First-principles data

## amorphous phase of In-Ga-Zn-O with 2:1:3 cation stoichiometry, In atom (bonded to 5 O; 3.80 Å from the defect) at an O vacancy holding one H (charge -1; as H on metal; the missing O was bonded to 1 In and 3 Zn; nearest metals In at 1.6 Å, Zn at 2.0 Å, Zn at 2.0 Å, Zn at 2.2 Å and Zn at 3.1 Å)
LAK on r2SCAN geometries results
remark: such values missed their lab check, which had only other elements; a learned potential made the glass; it may ionize in a larger cell; metals trap two of the electrons, and in HSE06 such forms are almost never as stable as charge +1
quadrupole coupling C_Q of ¹¹⁵In: -224 MHz

## amorphous phase of In-Ga-Zn-O with 10:1:1 cation stoichiometry, In atom (bonded to 5 O; 3.74 Å from the defect) at an O vacancy (charge 0; the missing O was bonded to 4 In; nearest metals In at 1.5 Å, In at 1.9 Å, In at 2.4 Å, In at 2.6 Å and In at 3.7 Å)
HSE06 on r2SCAN geometries results
remark: such values missed their lab check, which had only other elements; a learned potential made the glass; includes a lasting rearrangement of the glass
quadrupole coupling C_Q of ¹¹⁵In: 172 MHz

## a-In₂O₃, In atom (bonded to 5 O; 2.52 Å from the defect) at an O vacancy with one H 2.6 Å away (charge -1; as H on metal; the missing O was bonded to 4 In; the metals nearest to the vacant site are In at 1.8 Å, In at 2.1 Å, In at 2.3 Å, In at 3.0 Å and In at 3.9 Å)
HSE06 on r2SCAN geometries results
remark: such values missed their lab check, which had only other elements; a learned potential made the glass; it may ionize in a larger cell; metals trap two of the electrons, and in HSE06 such forms are almost never as stable as charge +1
quadrupole coupling C_Q of ¹¹⁵In: -198 MHz

## amorphous indium zinc oxide with an atomic In:Zn ratio of 2:1, In atom (bonded to 5 O; 3.56 Å from the defect) at an O vacancy holding one H (charge -1; as H on metal; the missing O was bonded to 2 In and 2 Zn; nearest metals Zn at 1.8 Å, In at 1.8 Å, Zn at 2.3 Å, In at 2.3 Å and Zn at 3.3 Å)
LAK on r2SCAN geometries results
remark: such values missed their lab check, which had only other elements; a learned potential made the glass; the structure isn't a minimum in HSE06; it may ionize in a larger cell; metals trap two of the electrons, and in HSE06 such forms are almost never as stable as charge +1
quadrupole coupling C_Q of ¹¹⁵In: 210 MHz

## amorphous phase of In-Ga-Zn-O with 1:4:1 cation stoichiometry, In atom (bonded to 4 O; 2.88 Å from the defect) at an O vacancy holding two H (charge +2; as one H on metal and a hydroxyl; the missing O was bonded to 3 Ga; nearest metals Ga at 1.5 Å, Zn at 2.9 Å, Ga at 3.0 Å, Ga at 3.0 Å and Ga at 3.0 Å)
LAK on r2SCAN geometries results
remark: such values missed their lab check, which had only other elements; a learned potential made the glass; includes a lasting rearrangement of the glass
quadrupole coupling C_Q of ¹¹⁵In: 222 MHz

## amorphous phase of In-Ga-Zn-O with 3:2:1 cation stoichiometry, In atom (bonded to 4 O and 1 H; to 4 O without the defect; 2.13 Å from the defect) at interstitial H (charge -1; as H on metal; nearest metals Ga at 1.7 Å, In at 2.1 Å, In at 2.1 Å, In at 2.9 Å and Ga at 3.2 Å)
r2SCAN results
remark: such values missed their lab check, which had only other elements; a learned potential made the glass; usually not the lowest form at this charge
quadrupole coupling C_Q of ¹¹⁵In: 272 MHz
field-gradient asymmetry η: 0.17

## amorphous indium zinc oxide with an atomic In:Zn ratio of 1:2, In atom (bonded to 6 O; 3.91 Å from the defect) at an O vacancy holding one H (charge -1; as H on metal; the missing O was bonded to 1 In and 3 Zn; nearest metals Zn at 1.9 Å, Zn at 2.1 Å, In at 2.3 Å, Zn at 2.4 Å and Zn at 2.8 Å)
LAK on r2SCAN geometries results
remark: such values missed their lab check, which had only other elements; a learned potential made the glass; it may ionize in a larger cell; metals trap two of the electrons, and in HSE06 such forms are almost never as stable as charge +1
quadrupole coupling C_Q of ¹¹⁵In: -205 MHz

## amorphous indium gallium oxide with an atomic In:Ga ratio of 1:5, In atom (bonded to 5 O at 2.04 to 2.60 Å), pristine, quenched model 3
r2SCAN with semicore states results
remark: such values missed their lab check, which had only other elements; a learned potential made the glass; the sign means little, as η is near 1
quadrupole coupling C_Q of ¹¹⁵In: -227 MHz

## amorphous indium gallium oxide with an atomic In:Ga ratio of 2:1, In atom (bonded to 6 O at 2.03 to 2.34 Å), pristine, quenched model 4
r2SCAN with semicore states results
remark: such values missed their lab check, which had only other elements; a learned potential made the glass; the sign means little, as η is near 1
quadrupole coupling C_Q of ¹¹⁵In: 223 MHz

## amorphous phase of In-Ga-Zn-O with 5:1:6 cation stoichiometry, In atom (neighbours O at 2.11, 2.16, 2.18, 2.18 and 2.37 Å; H at 1.83 Å; nearest metal Zn at 3.09 Å; 1.83 Å from the defect) at interstitial H (charge -1; as H on metal; nearest metals In at 1.8 Å, Ga at 2.2 Å, Zn at 2.6 Å, Zn at 2.7 Å and Ga at 2.9 Å)
HSE06 on r2SCAN geometries results
remark: such values missed their lab check, which had only other elements; a learned potential made the glass; usually not the lowest form at this charge; the sign means little, as η is near 1
quadrupole coupling C_Q of ¹¹⁵In: -229 MHz
field-gradient asymmetry η: 0.91

## amorphous indium gallium oxide with an atomic In:Ga ratio of 1:1, In atom (bonded to 5 O; 3.70 Å from the defect) at an O vacancy holding one H (charge +1; as H on metal; the missing O was bonded to 1 In and 2 Ga; nearest metals Ga at 1.9 Å, In at 2.2 Å, Ga at 2.4 Å, Ga at 2.9 Å and Ga at 3.5 Å)
HSE06 on r2SCAN geometries results
remark: such values missed their lab check, which had only other elements; a learned potential made the glass; the sign means little, as η is near 1
quadrupole coupling C_Q of ¹¹⁵In: -202 MHz

## amorphous phase of In-Ga-Zn-O with 4:1:1 cation stoichiometry, In atom (bonded to 5 O; 3.35 Å from the defect) at interstitial H (charge +1; as a hydroxyl; nearest metals Ga at 2.6 Å, In at 2.6 Å, In at 2.8 Å, In at 3.0 Å and In at 3.3 Å)
r2SCAN results
remark: such values missed their lab check, which had only other elements; a learned potential made the glass; the structure isn't a minimum in HSE06; includes a lasting rearrangement of the glass
quadrupole coupling C_Q of ¹¹⁵In: -330 MHz
field-gradient asymmetry η: 0.08

## amorphous InGaZnO₄ cooled from the melt at 3 K/ps, In atom (bonded to 6 O; 2.86 Å from the defect) at interstitial H (charge +1; as a hydroxyl; nearest metals Ga at 2.4 Å, Zn at 2.5 Å, In at 2.9 Å, Zn at 3.0 Å and Ga at 3.3 Å)
LAK on r2SCAN geometries results
remark: such values missed their lab check, which had only other elements; a learned potential made the glass
quadrupole coupling C_Q of ¹¹⁵In: 193 MHz

## amorphous indium gallium oxide with an atomic In:Ga ratio of 1:2, In atom (bonded to 6 O; 3.34 Å from the defect) at an O vacancy (charge +2; the missing O was bonded to 1 In and 2 Ga; nearest metals Ga at 2.1 Å, Ga at 2.2 Å, In at 2.9 Å, In at 3.3 Å and Ga at 3.4 Å)
r2SCAN results
remark: such values missed their lab check, which had only other elements; a learned potential made the glass
quadrupole coupling C_Q of ¹¹⁵In: -285 MHz
field-gradient asymmetry η: 0.83

## amorphous In-Zn oxide (In:Zn = 1:3), In atom (bonded to 5 O; 2.68 Å from the defect) at interstitial H (charge +1; as a hydroxyl; nearest metals Zn at 2.2 Å, Zn at 2.5 Å, In at 2.7 Å, In at 2.8 Å and Zn at 2.8 Å)
r2SCAN results
remark: such values missed their lab check, which had only other elements; a learned potential made the glass
quadrupole coupling C_Q of ¹¹⁵In: -228 MHz
field-gradient asymmetry η: 0.57

## amorphous phase of In-Ga-Zn-O with 1:2:1 cation stoichiometry, In atom (bonded to 5 O at 2.05 to 2.33 Å), pristine, quenched model 6
r2SCAN with semicore states results
remark: such values missed their lab check, which had only other elements; a learned potential made the glass
quadrupole coupling C_Q of ¹¹⁵In: -188 MHz